Simulation summary

r2SCAN run on SnSi3 in P-4m2, +2.25% uniaxial strain along [110] finished: lowest optical phonon frequency at Γ (imaginary shown as negative) = 108.0 cm-1
MACE-MPA-0 (machine-learned potential) run on HfCo3Si4 in Pm finished: lowest optical phonon frequency at Γ (imaginary shown as negative) = 83.47 cm-1
PBE run on PbAl2HfO6 in P4/mmm finished: lowest optical phonon frequency at Γ (imaginary shown as negative) = -213.4 cm-1
PBEsol run on ordered GaAs0.875P0.125 in P3m1, -2.4% biaxial strain in the (0001) plane, other dimensions held finished: lowest optical phonon frequency at Γ (imaginary shown as negative) = 29.97 cm-1
PBEsol run on ordered MgS0.5Se0.5 in Pmn2_1 finished: lowest optical phonon frequency at Γ (imaginary shown as negative) = 60.10 cm-1, average high-frequency dielectric constant = 4.446, isotropically averaged refractive index n(λ → ∞) = 2.108
SevenNet-l3i5 (machine-learned potential) run on rhombohedral GeTe, at 3 GPa finished: lowest optical phonon frequency at Γ (imaginary shown as negative) = 75.26 cm-1
PBEsol run on CuPdAgIn in F-43m finished: lowest optical phonon frequency at Γ (imaginary shown as negative) = 119.8 cm-1
PET-OMat-S (machine-learned potential) run on AgIn2N in P4/mmm finished: lowest optical phonon frequency at Γ (imaginary shown as negative) = -189.9 cm-1
r2SCAN run on SrZnSi3 in I4mm finished: lowest optical phonon frequency at Γ (imaginary shown as negative) = 111.4 cm-1
PBE run on Cs2TaNbS6 in Fm-3m finished: lowest optical phonon frequency at Γ (imaginary shown as negative) = -147.7 cm-1
PBE+D3(BJ) run on tetragonal BiOCl in P4/nmm, at 6 GPa finished: lowest optical phonon frequency at Γ (imaginary shown as negative) = 79.62 cm-1, average high-frequency dielectric constant = 6.429
PET-OMAD-S+D3(BJ) (machine-learned potential) run on TeSe5 in C2, at 1.5 GPa finished: lowest optical phonon frequency at Γ (imaginary shown as negative) = 46.87 cm-1
PET-OMAD-S (machine-learned potential) run on Hf2CSi in Pmc21 finished: lowest optical phonon frequency at Γ (imaginary shown as negative) = 104.7 cm-1
PBE run on NaSb in P4/mmm finished: lowest optical phonon frequency at Γ (imaginary shown as negative) = 120.3 cm-1
PBEsol run on K5AgSe3 in P-62m, -0.75% biaxial strain in the (0001) plane finished: lowest optical phonon frequency at Γ (imaginary shown as negative) = 14.33 cm-1
PBE run on tausonite (SrTiO3), +1% biaxial strain in the (001) plane finished: lowest optical phonon frequency at Γ (imaginary shown as negative) = -185.6 cm-1, average high-frequency dielectric constant = 6.386 [measured: unstrained SrTiO3 (Pm-3m): electronic permittivity 6.2 (from n squared)]